Sr5O2(AsO3)(AsO4) (P21)
functional: HSEsol
net magnetization: 0.00 μB per atom

Ir8Nb (No. 139)
functional: DFT-r2SCAN
atomic volume: 14.5 Å3/atom

Sc5Te8 (No. 12)
functional: r2SCAN+rVV10
shear modulus G: 20 GPa
modulus of elasticity in tension: 50 GPa

CuZr4P5 (No. 10)
functional: DFT-r2SCAN
E_f: -1.22 eV per atom

Mg2BaSi2 (No. 139)
functional: DFT-r2SCAN
shear modulus G: 45 GPa
modulus of elasticity in tension: 106 GPa

Y3Ni2RhSb3 (Imm2), (110) surface, no spin
functional: DFT-PBEsol
γ_surf: 1.39 J/m2

MnCu3S4(100) (No. 215)
functional: DFT-r2SCAN
WF: 4.49 eV

Cs4ICl3 (P4/mmm)
functional: r2SCAN+rVV10
bulk modulus B0: 19 GPa

Bi2PbS4 (No. 166)
functional: r2SCAN+rVV10
density ρ: 6.84 g/cm³
decomposition energy (negative if stable): 27 meV atom⁻¹
atomisation energy per atom: 3.42 eV per atom
experiment: Bi2PbS4 (galenabismuthite, Pnma): density = 7.04 g/cm³ (298 K)

AlNiSc(112) (No. 63), non-spin-polarized
functional: DFT-r2SCAN
γ_surf: 1.72 J/m2

GaCu2Ba2(110) (No. 71)
functional: DFT-PBEsol
WF: 2.02 eV

Zr2Hf2N3Te (No. 194)
functional: a learned potential, on a structure that the potential relaxed and DFT didn't
MLIP-relaxed volume (no DFT relaxation): 14.16 Å3/atom
formation energy from a machine-learning potential on its own relaxed structure without DFT relaxation: -1.544 eV per atom
MLIP energy above competing phases (MLIP-relaxed structure, no DFT relaxation): 169 meV atom⁻¹